Computed values

When Y3AuZn2 in P4/mmm is calculated with DFT-r2SCAN, the lattice constant a is 3.577 Å, the length of lattice vector c is 10.66 Å, the mass density is 7.237 g/cc, the ⟨d_NN⟩ is 3.076 Å and the average distance from Au to its 8 nearest neighbors is 3.093 Å.

When the (010) surface of Al5As2Sb3 in Cm (6.3 Å film) is calculated with HSE12s (remark: doubtful: it includes the strain energy of another functional's geometry), the surface energy σ is 0.7 J m⁻².

We ran DFT-HSE06 on Cs3RbMg4P4 in I4mm and found that its average volume per atom is 29 Å3/atom.

We ran DFT-r2SCAN on Mn4Al3 in I4/mmm and found that its K_0 is 195 GPa.

We ran DFT-r2SCAN on the (010) surface of Y2PdAuAl4 in Amm2 (10.9 Å film) and found that its work function Φ is 4.1 eV.

We ran DFT-r2SCAN on H substituting for O (site 1 of 7) in Ba3V4O13 in C2/c (1 in 26) and found that its calculated maximum bandgap in the neighbourhood of the Fermi energy is 2.434 eV and its calculated electronic gap between occupied and empty levels is 0.819 eV.

We ran DFT-r2SCAN on a substitutional Au impurity at the Ni site (site 3 of 3) in PtNi3O6 in R3 (1 in every 12 substituted) and found that its lattice constant a is 5.031 Å, its length of lattice vector c is 13.64 Å, its ⟨d⟩ from the doped site to its 6 NNs is 2.066 Å and its per-atom volume change ΔV/V_0 is 2.713 %.

We ran DFT-HSE06 on the (010) surface of Pd2B in Pnnm (10.2-Å-thick slab) and found that its work function Φ is 4.5 eV.